{"compound": "monoclinic Sn2ZrS3Se3", "space_group": "Cm", "method": "rev-vdW-DF2", "remark": "doubtful: the gap is so narrow that the bands may be inverted", "electron effective mass [m_0]": 0.73}
{"compound": "rhombohedral ordered YIn0.5Ga0.5O3", "space_group": "R3", "system": "in the unit cell of Sc2InGaO6", "method": "rSCAN", "calculated band gap [eV]": 4.1}
{"compound": "HfSnSSe3", "system": "sheet, on the lattice of HfTiSSe3", "method": "DFT (PBE)", "density of electronic states g(E) within roughly 0.2 eV on either side of the Fermi level [states/eV per atom]": 0.179}
{"compound": "cubic InLi2La", "space_group": "Fm-3m", "system": "external pressure of 0.5 GPa", "method": "r2SCAN meta-GGA", "mean atomic volume [Å³/atom]": 22}
{"compound": "monoclinic MnMo3N4", "space_group": "P2/m", "method": "DFT (PBEsol)", "density of electronic states g(E) within roughly 0.2 eV on either side of the Fermi level [states/eV per atom]": 0.576, "electron spin polarization in an energy window around EF [%]": 0.83, "highest spin magnetic moment among all atomic sites [μB]": 1.420}
{"compound": "monoclinic NbBiSb2O10", "space_group": "Pm", "method": "SevenNet-l3i5 (machine-learned potential)", "lowest Γ-point phonon frequency excluding acoustic modes (imaginary reported as negative) [1/cm]": -116.3}
{"compound": "FeNiSn2", "space_group": "P6/mmm", "system": "at 6 GPa", "method": "PET-OMat-S (machine-learned potential)", "mean atomic volume [Å³/atom]": 17}
{"compound": "orthorhombic Ni3Fe3Si2", "space_group": "Pmmm", "system": "under biaxial strain of -1% in the (100) plane", "method": "DFT-LDA", "density of electronic states g(E) within roughly 0.2 eV on either side of the Fermi level [states/eV per atom]": 0.803, "electron spin polarization in an energy window around EF [%]": -59.43, "highest spin magnetic moment among all atomic sites [μB]": 1.931}
{"compound": "monoclinic Sc2GeSiO7", "space_group": "Cm", "method": "DFT (PBE)", "remark": "doubtful", "hole effective mass (harmonic mean over directions) [m_0]": 3.040}
{"compound": "SrC2N2Se2", "space_group": "C2/c", "system": "-3.6% uniaxial strain along [001], other dimensions held", "method": "DFT (PBEsol)", "calculated band gap [eV]": 3.0}
{"compound": "hexagonal MoSeTe", "space_group": "P-6m2", "system": "under biaxial strain of +1% in the (0001) plane", "method": "DFT-LDA", "electron effective mass [m_0]": 0.70}
{"compound": "tetragonal ordered W0.5Mo0.5O3", "space_group": "P4/mmm", "system": "external pressure of 6 GPa", "method": "DFT (PBE)", "lowest Γ-point phonon frequency excluding acoustic modes (imaginary reported as negative) [1/cm]": -389.2}